Relaxed structures from a DFT study of P on Si's site next to Ti on Hf's site in HfSiO4 (I41/amd)

They can include metastable forms, forms that only their symmetry keeps from distorting, and reference structures, such as a clean host or a free molecule. Many lattices were held, and may come from another functional. Learned potentials proposed many of the starting structures, and made any amorphous part.

A supercell with the defect (29 Hf, 120 O, 1 P, 29 Si and 1 Ti atoms, net moment 1 μB), relaxed in HSE06:
180
Lattice="9.8718 3.2906 8.9562 3.2906 -9.8718 -8.9562 -3.2906 9.8718 -8.9562" pbc="T T T"
O 0.001 0.431 -16.755
Si 0 1.645 -15.673
O 1.219 -1.649 -15.268
O 1.213 1.649 -14.59
Hf 3.288 1.643 -14.18
O 3.264 -0.427 -13.755
O -0.007 3.724 -13.1
Si 3.286 -1.645 -12.68
Hf 0 1.645 -12.687
O 2.076 -4.941 -12.271
O 4.51 1.649 -12.279
O 2.08 1.658 -12.274
O 2.08 -1.645 -11.589
O 4.514 -1.642 -11.611
Si 3.293 -4.934 -11.195
Si 3.295 1.656 -11.194
Hf 0.005 4.939 -11.191
O 0.004 0.431 -10.784
O 6.583 0.435 -10.806
O -0.004 2.859 -10.784
O 6.585 2.861 -10.794
O 3.296 -6.148 -10.114
O 3.295 -3.718 -10.115
O 3.295 0.44 -10.115
O 3.296 2.868 -10.109
Hf 3.291 -8.226 -9.701
Hf 3.281 -1.638 -9.699
Si 0 1.645 -9.703
Si 6.584 1.647 -9.712
Hf 3.291 4.961 -9.699
O 1.21 -1.646 -9.285
O 5.371 -1.644 -9.292
O -1.21 4.937 -9.285
O 1.213 4.938 -9.292
O 5.372 4.94 -9.293
O 5.366 -4.931 -8.628
O 5.371 1.646 -8.629
O 7.796 1.64 -8.628
O 1.214 1.651 -8.621
O -1.211 8.224 -8.621
Hf 3.282 -4.932 -8.213
Si 6.581 -1.646 -8.204
Hf 3.292 1.669 -8.212
Si 0.005 4.938 -8.205
Si 6.581 4.942 -8.207
O 3.29 -7.013 -7.799
O 3.286 -2.85 -7.803
O 3.287 -0.421 -7.803
O 3.293 3.762 -7.797
O 3.292 6.212 -7.827
O 6.58 -2.861 -7.131
O 6.582 -0.43 -7.131
O 0.005 3.723 -7.126
O 6.581 3.724 -7.13
O 0 6.147 -7.116
O 6.584 6.15 -7.118
Hf 6.576 -4.94 -6.72
Si 3.286 -1.635 -6.721
Hf 0 1.645 -6.718
Hf 6.587 1.649 -6.72
Si 3.292 5.004 -6.74
Hf 0.005 8.225 -6.705
O 2.071 -4.932 -6.311
O 4.497 -4.933 -6.308
O 8.665 1.642 -6.308
O 2.079 1.65 -6.309
O 4.505 1.652 -6.312
O 2.071 8.226 -6.094
O 4.506 8.226 -6.099
O 2.076 -1.638 -5.635
O 4.502 -1.641 -5.645
O 8.661 -1.65 -5.645
O 8.659 4.933 -5.634
O 2.084 4.973 -5.64
O 4.499 4.974 -5.64
Si 3.283 -4.934 -5.225
Hf 6.581 -1.646 -5.235
Si 3.292 1.643 -5.23
Si 9.879 1.643 -5.225
Hf -0.002 4.938 -5.224
Hf 6.584 4.938 -5.224
P 3.29 8.226 -5.192
O 6.584 -6.151 -4.819
O 6.581 -3.727 -4.82
O -0.004 0.432 -4.812
O 6.582 0.436 -4.82
O 0.005 2.859 -4.813
O 6.578 2.86 -4.819
O -0.026 7.008 -4.798
O 6.606 7.008 -4.799
O 3.29 2.861 -4.151
O 3.291 7.053 -4.167
O 3.292 9.399 -4.167
O 3.282 -3.721 -4.141
O 9.872 -3.726 -4.142
O 3.29 0.435 -4.142
O 9.88 0.43 -4.141
O 9.88 2.857 -4.144
Hf 3.29 4.906 -3.751
Si 6.582 -4.939 -3.735
Hf 3.291 -1.646 -3.727
Hf 9.871 -1.645 -3.728
Si 0 1.645 -3.73
Si 6.581 1.647 -3.735
Si 6.585 8.225 -3.724
O 5.367 -1.646 -3.353
O 7.796 -1.644 -3.353
O 1.215 -1.64 -3.315
O 1.217 4.939 -3.324
O 5.362 4.931 -3.323
O 7.792 4.924 -3.318
O 5.366 -4.943 -2.657
O 7.799 -4.942 -2.657
O 5.364 1.651 -2.658
O 7.796 1.651 -2.657
O 5.359 8.223 -2.654
O 1.215 1.643 -2.649
O 7.792 8.226 -2.634
Si 6.581 -1.646 -2.277
Hf 9.869 -4.924 -2.232
Hf 3.294 1.633 -2.232
Hf 9.867 1.642 -2.235
Si 6.577 4.924 -2.238
Hf 3.291 8.226 -2.197
O 3.316 -2.856 -1.815
O 9.847 -2.852 -1.816
O 3.316 -0.439 -1.815
O 9.847 -0.434 -1.816
O 3.286 3.72 -1.837
O 3.29 6.146 -1.85
O 6.582 -2.867 -1.218
O 6.58 -0.424 -1.218
O 6.576 3.712 -1.153
O 6.576 6.141 -1.159
O 6.577 10.3 -1.159
Si 3.288 4.934 -0.756
Si 3.322 -1.648 -0.718
Si 9.842 -1.642 -0.719
Hf 6.581 1.62 -0.743
Hf 6.591 8.219 -0.743
O 11.086 -4.929 -0.333
O 2.077 1.639 -0.333
O 4.5 1.641 -0.337
O 8.659 1.643 -0.335
O 4.5 8.224 -0.336
O 11.084 -1.643 0.336
O 4.501 4.935 0.327
O 8.658 4.93 0.335
O 4.501 -1.646 0.405
O 8.663 -1.644 0.404
Ti 6.583 -1.646 0.539
Si 3.291 1.639 0.749
Hf 6.579 4.912 0.745
Hf 6.59 11.513 0.743
Si 9.867 1.643 0.751
O 6.581 0.369 1.129
O 6.579 2.82 1.158
O 6.585 7.002 1.153
O 6.586 9.431 1.153
O 3.287 0.432 1.839
O 9.872 0.434 1.84
O 3.291 2.857 1.826
O 9.867 2.859 1.83
Si 6.58 1.578 2.216
Si 6.586 8.216 2.235
Hf 9.867 -1.644 2.251
O 5.367 4.928 2.644
O 7.794 4.931 2.647
O 5.373 1.607 3.316
O 7.788 1.608 3.316
O 7.796 8.218 3.321
Hf 9.873 1.643 3.732
Si 6.58 4.937 3.726
O 9.896 -0.428 4.158
O 6.582 3.719 4.805
Hf 6.582 1.675 5.205
O 8.655 1.643 5.632
O 8.657 4.938 6.307
Si 9.87 1.644 6.718
O 9.867 2.858 7.799
